Computed values

According to rVV10, LuGeTe3 [P-31m] has a formation energy of -0.66 eV/atom.

At the DFT-PBEsol level, Mo6Sn2O [Fm-3m] shows a lowest optical phonon at the zone centre (negative if imaginary) of 89.75 cm⁻¹, an electron-phonon coupling constant λ of 1.302 and an electrons' mean free path at 300 K of 1.666 nm.

According to optB86b-vdW, Au$_2$Nb [P6/mmm] (at 12 gigapascals) has a calculated band gap of 0.00 eV.

At the DFT-PBEsol level, Na2CaCl4 [Cmmm] shows a transverse speed of sound in a polycrystal of 2.200 km/s and an elastic Debye temperature of 245.5 K.